We ran rSCAN on SrNiRuSiGe in C222₁ (remark: doubtful: it includes the strain energy of another functional's geometry) and found that its SrNiRuGe₂–SrNiRuSi₂ mixing energy (I-4m2 endmembers as reference) is -3.713 meV per atom.